Calculated properties

We ran HSE06 on Au2CdGeS3Se in Cm and found that its E_form is -0.28 eV per atom.
We ran RPA@r2SCAN on CaSb2 in P21/m, #11 (remark: doubtful: it includes the strain energy of another functional's geometry) and found that its E_form is -0.64 eV per atom.
We ran GGA-PBEsol on HgBe3S2Te2 in Cm, #8 and found that its E_form is -0.52 eV per atom.
When Cu2HgSnSTe3 in Cm is calculated with r²SCAN, the E_form is -0.23 eV per atom.
When Zn5S2Se2Te in Imm2, #44 is calculated with GGA-PBEsol, the E_form is -0.65 eV per atom.
We ran optB88-vdW on Hf4Te3Se in C2 (remark: doubtful: it includes the strain energy of another functional's geometry) and found that its E_form is -0.73 eV per atom.
When Sc2RuNi in Fm-3m, #225 is calculated with TPSS, the E_form is -0.54 eV per atom.
When KAgF2 in R-3m, #166 is calculated with GGA-PBEsol, the E_form is -1.78 eV per atom.
We ran r²SCAN on TlInMo2O8 in P-3m1, #164 and found that its E_form is -1.95 eV per atom.
We ran MACE-MPA-0 (machine-learned potential) on Sc8Zr2ZnIn in I4/mmm, #139 and found that its E_form is -0.11 eV per atom.
When AlAsSnSe in P3m1, #156 is calculated with r2SCAN+D3(BJ), the E_form is -0.42 eV per atom.
We ran PET-MAD-S 1.6 (machine-learned potential) on Ga4AlAs3Sb2 in R3m and found that its E_form is -0.37 eV per atom.
We ran LDA on ZrTiFe2 in P4/mmm (remark: doubtful: it includes the strain energy of another functional's geometry) and found that its E_form is -0.38 eV per atom.
We ran HSE06 on BaCo2Si2 in I4/mmm, #139 and found that its E_form is -0.28 eV per atom.
When Ga2TaNbO8 in P2, #3 is calculated with SevenNet-0+D3(BJ) (machine-learned potential), the E_form is -2.42 eV per atom.
We ran vdW-DF-C09 on MoAs2 in C2/m, #12 (C2 starting geometry) (remark: doubtful: it includes the strain energy of another functional's geometry) and found that its E_form is -0.22 eV per atom.